{"formula": "VNi15In4 intermetallic", "sg": "No. 123", "xc": "r²SCAN", "electrons per atom (filled shells, In 5p)": 2.5, "band centre from the Fermi level (filled shells, In 5p) [eV]": -4.08}